Calculated properties

Cu2MoO4 (space group R-3), temperature: 300 | Boltzmann equation in r²SCAN+U | mean phonon Γ/ω (r2SCAN+U, 300 K): 22.2 %